Computed values

| crystal | space group | case | functional | V/N [Å^3/atom] |
|---|---|---|---|---|
| orthorhombic Ti$_2$Ir$_3$RhSn$_2$ | C222, no. 21 | - | HSE06 | 15.5 |
| orthorhombic Ag$_2$CdGeS$_2$Te$_2$ | Fmm2, no. 42 | - | HISS | 27.2 |
| monoclinic CdBr$_3$ | C2, no. 5 | - | PBEsol | 35.7 |
| rhombohedral Li$_4$RaSb$_2$ | R-3m, no. 166 | - | r²SCAN | 25.8 |
| tetragonal MoAl$_4$ | I4/m, no. 87 | - | r²SCAN | 15.0 |
| trigonal Mg$_6$IrCu$_2$ | P-3m1, no. 164 | - | HSE06 | 17.4 |
| CoB2 | P63/mmc | - | HSE06 | 7.5 |
| triclinic Pt$_5$Sn | P-1, no. 2 | - | PET-OMAD-S (machine-learned potential) | 15.7 |
| tetragonal TaTiMoRh | P4mm, no. 99 | - | HSEsol | 15.3 |
| monoclinic KRbAl$_2$Te$_4$ | P2/m, no. 10 | - | r²SCAN | 37.4 |
| tetragonal InGa$_2$PSb$_2$ | I-4m2, no. 119 | - | PBEsol | 27.3 |
| cubic Sr$_2$Au | Fm-3m, no. 225 | - | PET-OMAD-S (machine-learned potential) | 35.6 |
| monoclinic Bi$_4$Te$_4$SeS | P2/m, no. 10 | - | MACE-MPA-0+D3(BJ) (machine-learned potential) | 31.5 |
| cubic NiAlSn | F-43m, no. 216 | - | r²SCAN | 17.1 |
| tetragonal CaLaSe$_2$ | P4/mmm, no. 123 | - | revTPSS | 27.2 |
| cubic NbW | Fd-3m, no. 227 | - | r²SCAN | 16.8 |
| rhombohedral MgAl$_2$TiO$_6$ | R3, no. 146 | uniaxial [0001] strain of -1.2% | MACE-MPA-0 (machine-learned potential) | 9.5 |
| GaB4As3PSb | P1 | - | r²SCAN | 15.6 |
| ScGaAl2N4 | Cmmm | at 12 GPa | r²SCAN+rVV10 | 9.0 |
| cubic TiNi$_2$In | Fm-3m, no. 225 | - | GAM | 14.6 |
| KAuCl2 | R-3m | - | PET-OMat-S (machine-learned potential) | 40.1 |
| LiTaOsGe | F-43m | - | PET-OMat-S (machine-learned potential) | 14.6 |
| orthorhombic Cu2ZnGeS2Te2 | Fmm2, No. 42 | at 4 GPa | PET-OMat-S (machine-learned potential) | 21.9 |
| Mg3ZnO4 | Cmmm | at 6 GPa | MS-B86bl | 9.4 |